Calculated properties

When In$_5$Ir (I4/mcm, No. 140) is calculated with r²SCAN, the reflectivity for light of wavelength 450 nm is 60 %, the reflectivity for light of wavelength 550 nm is 63 %, the reflectivity for light of wavelength 633 nm is 62 % and the reflectivity for light of wavelength 650 nm is 60 %.
We ran r²SCAN on In$_2$Pt$_2$Mg (Pmmn, No. 59) and found that its average Bader volume of Mg is 5.9 Å3, its average Bader volume of Pt is 26.5 Å3 and its average Bader volume of In is 19.3 Å3.